Calculated properties

Within r2SCAN on HSE06 geometries, the Ga-vacancy pair (Ga$_{\mathrm{Ti}}$–V$_{\mathrm{O}}$) in rutile O$_2$Ti (charge +2, spin 1/2, about C1 symmetry, nucleus: Ti with 6 O at 1.87 to 2.14 Å, 2.14 Å from the atom with the most spin) (remark: in a test radical the isotropic part was over 25% off the all-electron value) is found to have an isotropic hyperfine parameter a for ⁴⁷Ti of 4.17 MHz and a dipolar hyperfine constant T for ⁴⁷Ti (A∥ = a$_{iso}$ + 2T) of -0.21 MHz.
Within DD-PBE0 on HSE06 geometries, Cl on C's site next to Ti on Si's site in 4H-SiC (P63mc) (4H polytype, charge +1, spin 1, on the quasi-cubic site of C and the quasi-cubic site of Si, about Cs symmetry, nucleus: Ti with 4 C at 1.96 to 2.38 Å, 1 Cl at 2.41 Å and 1 Si at 2.63 Å, part of the defect and with the most spin) (remark: transition-metal guests' couplings missed their lab check; the ground state is unsure; much of the isotropic part may be the PAW potential's error; the orbital term is left out, and may be large) is found to have an isotropic hyperfine parameter a for ⁴⁷Ti of 15.9 MHz.
Within PBEsol on HSE06 geometries, a substitutional Co impurity at the Ti site (Co$_{\mathrm{Ti}}$) in tetragonal O$_3$SrTi (charge 0, spin 1/2, about C1 symmetry, nucleus: Ti with 6 O at 1.89 to 2.04 Å, 3.89 Å from the atom with the most spin) (remark: hardly checked against measurements for such a metal; some of the distortion may be the host's own) is found to have an isotropic hyperfine parameter a for ⁴⁷Ti of 0.40 MHz and a dipolar hyperfine constant T for ⁴⁷Ti (A∥ = a$_{iso}$ + 2T) of 0.16 MHz.
Within r2SCAN on HSE06 geometries, the La-Ti pair (La$_{\mathrm{Zr}}$–Ti$_{\mathrm{Zr}}$) in monoclinic O$_2$Zr (P2$_1$/c, monoclinic) (charge -2, spin 1/2, about C1 symmetry, nucleus: Ti with 7 O at 1.92 to 2.66 Å, part of the defect and with the most spin) (remark: transition-metal guests' couplings missed their lab check; much of the isotropic part may be the PAW potential's error; the orbital term is left out, and may be large; in a test radical the isotropic part was over 25% off the all-electron value) is found to have an isotropic hyperfine parameter a for ⁴⁷Ti of 25.3 MHz.
Within DD-PBE0 on HSE06 geometries, Ti on Hf's site next to Zr on Hf's site in HfO2 (Pca21) (charge -2, spin 1, about C1 symmetry, nucleus: Ti with 7 O at 2.15 to 2.40 Å, part of the defect and with the most spin) (remark: transition-metal guests' couplings missed their lab check; much of the isotropic part may be the PAW potential's error; the electron may be partly the host's own; the orbital term is left out, and may be large) is found to have an isotropic hyperfine parameter a for ⁴⁷Ti of 40.4 MHz.